Compound, Symmetry, Method, Spin-fluctuation repulsion parameter μₛ
Y2Ir2Ge, C2/c, LDA, 0.12
tetragonal Pd3Pt4Ti, "I4/mmm, no. 139", LDA, 0.29